Calculated properties

* CsMn₅S₈ (space group P1): r2SCAN shifted to the HSE06 gap index of refraction at 30° to the a-axis for a wavelength of 589 nm 2.79, principal refractive index at 589 nm approximately along b* 3.41, refractive index (589 nm, 25° from c) 3.57
* Ti₄OS₈Cl₆ (space group C2/c): r2SCAN+rVV10 shifted to the HSE06 gap nb(589 nm) 2.36, index of refraction at 14° to the a-axis for a wavelength of 589 nm 2.37, refractive index (589 nm, 32° from c) 2.40
* C₂H₈Cl₂CoN₄S₂ (space group Cc): r2SCAN+rVV10 shifted to the HSE06 gap nb(589 nm) 1.67, refractive index n in the crystallographic c direction at λ = 589 nm 1.78, refractive index at 589 nm normal to the bc plane 1.87
* Rb₂Bi(ClO₄)₅ (space group P1̄): r2SCAN shifted to the HSE06 gap with spin–orbit coupling principal refractive index at 589 nm (31° from b) 1.65, refractive index (589 nm, 59° from c) 1.67, refractive index (589 nm, 31° from c) 1.68